Calculated properties

HSE06 run on N-incorporated SiO2 on the polar surfaces of 4H-SiC, C atom (bonded to 1 H at 1.11 Å and 3 Si at 1.87 to 1.93 Å; bonded to the added H; 0.9 Å into the 4H-SiC from the interface at the Si face (0001) of 4H-SiC) at interstitial H (charge +1; 2.0 Å into the 4H-SiC from the interface at the Si face (0001) of 4H-SiC) in a stack (remark: one small model of the interface) finished: IAO-derived net atomic charge q(C) in the ground state = -0.91 e